* polar o-phase (Pca21) ZrO2 (101) film with 8 layers of metal ions and vacuum on both sides, c is the polar axis, 1 O per 37 Å² exchanged for Cl on each surface (2 Cl per O), faces assigned from the as-cleaved polarization: r²SCAN+rVV10 (remark: not checked against measurements; the film left that phase as it relaxed, and what it became depends on the search) layer-averaged bond length for cation layer 1 (layer 1 at the positive polar face) 2.173 Å, layer-averaged bond length for cation layer 2 (layer 1 at the positive polar face) 2.138 Å, layer-averaged bond length for cation layer 3 (layer 1 at the positive polar face) 2.145 Å, layer-averaged bond length for cation layer 4 (layer 1 at the positive polar face) 2.144 Å, layer-averaged bond length for cation layer 5 (layer 1 at the positive polar face) 2.144 Å, layer-averaged bond length for cation layer 6 (layer 1 at the positive polar face) 2.145 Å
* freestanding HfO2 membrane with (111) faces and 5 cation layers, derived from the centrosymmetric Pbcn polymorph, 2 oxygen per 48 Å² of each face exchanged for 2 fluorine apiece, indices for lattice parameters 4.9, 5.7 and 5.2 Å: r²SCAN+rVV10 (remark: not checked against measurements) mean cation–anion bond length in cation layer 1 (numbered from the surface, average of the two faces) 2.043 Å, mean cation–anion bond length in cation layer 2 (numbered from the surface, average of the two faces) 2.081 Å, mean cation–anion bond length in cation layer 3 (numbered from the surface, average of the two faces) 2.080 Å